Within DFT-PBEsol, indium at the copper position (In_Cu) in ilmenite-type CuVO3 (R-3, #148) (1/8 substitution) is found to have a total spin magnetic moment of the cell of 1.999 μ_B and a largest local spin magnetic moment μ_spin of 0.706 μ_B. Within r2SCAN+D3(BJ), Sb substituting for Cd (next to 4 Te) in Cd4STe3 (Pmm2) (1 in 16) (remark: doubtful: the moment doesn't fit the electron count, so bands are partly filled on this k-mesh) is found to have a total spin magnetic moment of the cell of 0.750 μ_B and a largest local spin magnetic moment μ_spin of 0.281 μ_B. Within DFT (r2SCAN), bismuth at the magnesium position (Bi_Mg) in tetragonal Rb3MgH5 (I4/mcm, #140) (1/4 substitution) is found to have a total spin magnetic moment of the cell of 1 μ_B and a largest local spin magnetic moment μ_spin of 0.257 μ_B. Chlorine at the tellurium position (Cl_Te) (site 1 of 3) in tetragonal MgCd5Te6 (P-4m2, #115) (1/12 substitution) was studied in PBEsol+D3(BJ) (remark: doubtful), where its total spin magnetic moment of the cell equals 0.035 μ_B and its largest local spin magnetic moment μ_spin equals 0.002 μ_B. Cobalt at the nickel position (Co_Ni) in orthorhombic MgNi2O4 (Cmcm, #63) (1/12 substitution) was studied in HSEsol, where its total spin magnetic moment of the cell equals 11 μ_B and its largest local spin magnetic moment μ_spin equals 1.498 μ_B. Within TASK, the neutral hydrogen vacancy (V_H) (site 2 of 2) in tetragonal Cs2PdH4 (P42/mnm, #136) (cell size N_atoms = 28) is found to have a total spin magnetic moment of the cell of 1 μ_B and a largest local spin magnetic moment μ_spin of 0.301 μ_B. Within optPBE-vdW, arsenic at the tellurium position (As_Te) in triclinic Ag2ZnSnS3Te (P1, #1) (1/4 substitution) (remark: doubtful: the moment doesn't fit the electron count, so bands are partly filled on this k-mesh) is found to have a total spin magnetic moment of the cell of 0.896 μ_B and a largest local spin magnetic moment μ_spin of 0.179 μ_B. A neutral O vacancy (next to 1 V) in Y6VO12 (R-3) (38-atom cell) was studied in DFT-PBEsol (remark: doubtful), where its total spin magnetic moment of the cell equals 0.000 μ_B. Within DFT (r2SCAN), the neutral fluorine vacancy (Vac_F) in trigonal SrVZnF6 (P312, #149) (cell size N_atoms = 27) is found to have a total spin magnetic moment of the cell of 8 μ_B and a largest local spin magnetic moment μ_spin of 2.161 μ_B. Copper at the magnesium position (Cu_Mg) in monoclinic Rb2MgZn2Se4 (C2/m, #12) (1/4 substitution) was studied in DFT (r2SCAN), where its total spin magnetic moment of the cell equals 1 μ_B and its largest local spin magnetic moment μ_spin equals 0.359 μ_B. Within r2SCAN+SOC, cobalt at the silver position (Co_Ag) in trigonal AgAlS2 (P3m1, #156) (x_Co = 25%) is found to have a total spin magnetic moment of the cell of 1.998 μ_B, a largest local spin magnetic moment μ_spin of 1.888 μ_B and a largest magnitude of the atomic orbital moment μ_L of 0.088 μ_B. Within LAK, lead at the germanium position (Pb_Ge) in monoclinic CaMnGe2O7 (C2, #5) (1/6 substitution) is found to have a total spin magnetic moment of the cell of 9 μ_B and a largest local spin magnetic moment μ_spin of 2.856 μ_B. Within r2SCAN+rVV10, Mn substituting for Sn in LiNbO3-type ZnSnO3 (R3c) (1 in 8) is found to have a total spin magnetic moment of the cell of 3 μ_B and a largest local spin magnetic moment μ_spin of 2.694 μ_B. Within optB88-vdW, indium at the silicon position (In_Si) (site 1 of 2) in kyanite (Al2SiO5) (1/4 substitution) is found to have a total spin magnetic moment of the cell of 1 μ_B and a largest local spin magnetic moment μ_spin of 0.366 μ_B. A neutral Mn vacancy (site 2 of 2) in MgMn2P2O8F2 (P-1) (30-atom cell) was studied in r2SCAN+rVV10, where its total spin magnetic moment of the cell equals 3 μ_B and its largest local spin magnetic moment μ_spin equals 3.380 μ_B. Within hybrid DFT (HSE06), manganese at the magnesium position (Mn_Mg) in tetragonal MgTi (P4/nmm, #129) (1/18 substitution) (remark: doubtful) is found to have a total spin magnetic moment of the cell of 2.434 μ_B.